Computed values

At the rVV10 level, C6H8N2 [P21/c] (at 4.5 GPa) (remark: without LO-TO splitting) shows a highest-frequency Γ mode without LO–TO splitting of 3097 cm⁻¹.